{"compound": "tetragonal Ru₂CaSrO₆", "space_group": "P4/mmm", "method": "DFT-PBEsol", "elastic modulus C33 [GPa]": 312.4, "elastic modulus C44 [GPa]": 54.75, "Poisson's ratio (Hill)": 0.329, "aggregate compressional wave velocity VP [km s⁻¹]": 6.867, "vt (polycrystal) [km s⁻¹]": 3.464, "Debye temperature from elastic constants [K]": 508.5}
{"compound": "rhombohedral WTa₂N₃", "space_group": "R32", "method": "DFT-r2SCAN", "elastic modulus C33 [GPa]": 797.3, "elastic modulus C44 [GPa]": 186.2, "Poisson's ratio (Hill)": 0.256, "aggregate compressional wave velocity VP [km s⁻¹]": 6.559, "vt (polycrystal) [km s⁻¹]": 3.756, "Debye temperature from elastic constants [K]": 566.3}
{"compound": "2H-SiC", "space_group": "P6₃mc", "experiment": "SiC (phase not stated): Knoop hardness = 2480 kgf/mm² (single crystal), longitudinal speed of sound = 12021 m/s (ceramic, direct sintered, density 3.147 g/cm3, ultrasonic), transverse speed of sound = 7700 m/s (ceramic, hot-pressed); SiC (α, P63mc): Poisson's ratio = 0.16 (ceramic, sintered)", "method": "DFT (LDA)", "elastic modulus C33 [GPa]": 577.4, "elastic modulus C44 [GPa]": 161.2, "Poisson's ratio (Hill)": 0.165, "calculated Vickers hardness (empirical relation) [GPa]": 29.95, "aggregate compressional wave velocity VP [km s⁻¹]": 12.23, "vt (polycrystal) [km s⁻¹]": 7.751}
{"compound": "trigonal ordered Cd₀.₅Zn₀.₅S", "space_group": "P3m1", "system": "in the CdZnSe₂ lattice", "method": "DFT (LDA)", "elastic modulus C33 [GPa]": 88.14, "elastic modulus C44 [GPa]": 22.45, "Poisson's ratio (Hill)": 0.229, "aggregate compressional wave velocity VP [km s⁻¹]": 4.130, "vt (polycrystal) [km s⁻¹]": 2.449, "Debye temperature from elastic constants [K]": 277.8}
{"compound": "wurtzite AlSb", "space_group": "P63mc", "method": "revPBE", "elastic modulus C33 [GPa]": 103.2, "elastic modulus C44 [GPa]": 24.41}
{"compound": "trigonal ordered AlP₀.₅As₀.₅", "space_group": "P3m1", "method": "DFT-PBEsol", "elastic modulus C33 [GPa]": 158.8, "elastic modulus C44 [GPa]": 33.17, "Poisson's ratio (Hill)": 0.280, "calculated Vickers hardness (empirical relation) [GPa]": 6.177, "aggregate compressional wave velocity VP [km s⁻¹]": 6.605, "vt (polycrystal) [km s⁻¹]": 3.653}
{"compound": "hexagonal ordered Mg₀.₅Zn₀.₅O", "space_group": "P6̄m2", "method": "DFT-PBEsol", "elastic modulus C33 [GPa]": 224.4, "elastic modulus C44 [GPa]": 84.12, "Poisson's ratio (Hill)": 0.339, "aggregate compressional wave velocity VP [km s⁻¹]": 6.875, "vt (polycrystal) [km s⁻¹]": 3.391, "Debye temperature from elastic constants [K]": 506.7}
{"compound": "tetragonal ordered Sn₁.₅Ge₀.₅C", "space_group": "I4̄m2", "method": "DFT (LDA)", "elastic modulus C33 [GPa]": 160.3, "elastic modulus C44 [GPa]": 76.94, "Poisson's ratio (Hill)": 0.239, "calculated Vickers hardness (empirical relation) [GPa]": 9.734, "aggregate compressional wave velocity VP [km s⁻¹]": 5.291, "vt (polycrystal) [km s⁻¹]": 3.098}
{"compound": "Janus SnSSe", "space_group": "P3m1", "method": "PBE+D3(BJ)", "elastic modulus C33 [GPa]": 30.47, "elastic modulus C44 [GPa]": 10.86}
{"compound": "wurtzite AlAs", "system": "in the GaAs lattice", "experiment": "unstrained AlAs (F-43m): longitudinal speed of sound = 5.7 km/s (approximate, derived from GaAs/AlAs superlattice line frequencies with elastic model, along growth axis, Raman folded acoustic phonons); unstrained AlAs (sphalerite, F-43m): Debye temperature = 417 K; unstrained AlAs (zincblende, F-43m): Poisson's ratio = 0.3", "method": "WC", "elastic modulus C33 [GPa]": 146.2, "elastic modulus C44 [GPa]": 30.83, "Poisson's ratio (Hill)": 0.275, "aggregate compressional wave velocity VP [km s⁻¹]": 5.766, "vt (polycrystal) [km s⁻¹]": 3.215, "Debye temperature from elastic constants [K]": 374.7}
{"compound": "trigonal AlGa₂P₂Sb", "space_group": "P3m1", "method": "DFT-r2SCAN", "elastic modulus C33 [GPa]": 158.8, "elastic modulus C44 [GPa]": 39.63, "Poisson's ratio (Hill)": 0.245, "calculated Vickers hardness (empirical relation) [GPa]": 6.851, "aggregate compressional wave velocity VP [km s⁻¹]": 5.651, "vt (polycrystal) [km s⁻¹]": 3.285}
{"compound": "InGa2N3", "space_group": "P63mc", "method": "DFT-PBEsol", "elastic modulus C33 [GPa]": 335.2, "elastic modulus C44 [GPa]": 66.33, "Poisson's ratio (Hill)": 0.289, "calculated Vickers hardness (empirical relation) [GPa]": 12.15, "aggregate compressional wave velocity VP [km s⁻¹]": 6.481, "vt (polycrystal) [km s⁻¹]": 3.530}
{"compound": "Ta2NbGe3", "space_group": "P-3m1", "method": "DFT-r2SCAN", "elastic modulus C33 [GPa]": 211.1, "elastic modulus C44 [GPa]": 124.8, "Poisson's ratio (Hill)": 0.298, "aggregate compressional wave velocity VP [km s⁻¹]": 4.974, "vt (polycrystal) [km s⁻¹]": 2.670, "Debye temperature from elastic constants [K]": 339.2}
{"compound": "trigonal Al₄PBi₂Sb", "space_group": "P3m1", "method": "DFT-PBE", "elastic modulus C33 [GPa]": 102.6, "elastic modulus C44 [GPa]": 21.41, "Poisson's ratio (Hill)": 0.276, "aggregate compressional wave velocity VP [km s⁻¹]": 4.099, "vt (polycrystal) [km s⁻¹]": 2.280, "Debye temperature from elastic constants [K]": 246.0}
{"compound": "trigonal WTiS₃Se", "space_group": "P3m1", "method": "GFN1-xTB (tight binding)", "elastic modulus C33 [GPa]": 91.47, "elastic modulus C44 [GPa]": 3.45}
{"compound": "ThSb2", "space_group": "P4/nmm", "method": "DFT-r2SCAN", "elastic modulus C33 [GPa]": 111.8, "elastic modulus C44 [GPa]": 24.36, "Poisson's ratio (Hill)": 0.305, "aggregate compressional wave velocity VP [km s⁻¹]": 3.741, "vt (polycrystal) [km s⁻¹]": 1.980, "Debye temperature from elastic constants [K]": 212.4}